DFT results

Calculations on AlIn2N3 (I-4m2) (at the lattice parameters of Ga2AlN3) with DFT (PBEsol) yield a min. optical phonon freq. at Γ (imag. as negative) of 53.72 cm^-1.
With MACE-MPA-0 (machine-learned potential), we obtain for MoSiC2 (P63mc) (+2% biaxial strain in the (0001) plane) a min. optical phonon freq. at Γ (imag. as negative) of 84.68 cm^-1.
With PET-MAD-S 1.6 (machine-learned potential), we obtain for a 2D form of Cl2Zn (biaxial strain ε_∥ = +2%) a min. optical phonon freq. at Γ (imag. as negative) of 120.0 cm^-1.
With GFN1-xTB (tight binding), we obtain for Hf2N7Ti5 (C2/m) (C2/m ordered phase, 52% dissimilar pairs) a min. optical phonon freq. at Γ (imag. as negative) of 97.09 cm^-1.
Calculations on Si7Sn3 (R3m) with DFT (PBEsol) yield a min. optical phonon freq. at Γ (imag. as negative) of 41.18 cm^-1.
Calculations on AlN2Sc (P3m1) (P = 6 GPa) with DFT (PBE) yield a min. optical phonon freq. at Γ (imag. as negative) of 204.8 cm^-1 and a direction-averaged optical dielectric constant of 5.857.
Calculations on hexagonal NiSb (+2% (0001) biaxial strain) with PET-MAD-S 1.6 (machine-learned potential) yield a min. optical phonon freq. at Γ (imag. as negative) of 118.6 cm^-1.
Calculations on HgPbSTe (R3m) with PET-OMat-S (machine-learned potential) yield a min. optical phonon freq. at Γ (imag. as negative) of 11.62 cm^-1.